Compound	Symmetry	Method	Result
BeAl$_2$SnN$_4$	Cm, No. 8	r2SCAN meta-GGA	bulk modulus B$_0$ 187 GPa
BaPt$_4$Si$_2$	P4/mmm, No. 123	r2SCAN meta-GGA	atomic volume 20 Å^3/atom
ZnIn$_{15}$O$_{24}$	R-3, No. 148	r2SCAN meta-GGA	atomic volume 13 Å^3/atom
Li$_6$Cd$_2$ZnSi$_3$Se$_{12}$	Pc, No. 7	HSE06 hybrid DFT	calculated E$_g$ 3.6 eV